{"compound": "Ba2LaF8", "space_group": "I4/mmm, no. 139", "method": "r2SCAN", "resistivity times mean free path along worst axis [×10⁻¹⁶ Ω m²]": 397, "spin polarisation of current [%]": -100}
{"compound": "Rb2PaCl4F2", "space_group": "C2/m, no. 12", "method": "r2SCAN+rVV10", "volume [Å³ per atom]": 26.6}